DFT results

[optB86b-vdW] CaZn4Al2 [I4/mmm]: N(E) within ~0.4 eV of EF = 0.392 states/eV per atom
[r²SCAN+SOC] Hf6YLa7 [Amm2]: N(E) within ~0.4 eV of EF = 1.242 states/eV per atom